{"formula": "zinc-blende CdTe", "sg": "F4̄3m, No. 216", "case": "complex of P incorporated on the Te sublattice and P incorporated on the Te sublattice (P_{Te}–P_{Te})", "xc": "DFT-HSE06", "net spin moment at charge +2 [Bohr magnetons]": 0, "net spin moment at charge -2 [Bohr magnetons]": 0}
{"formula": "CdBeO₂(101) surface", "sg": "I4̄2d, No. 122", "case": "terminated by a half layer of O, with Cd beneath, from the bulk band edges", "xc": "DFT-r2SCAN", "IP [eV]": 5.64}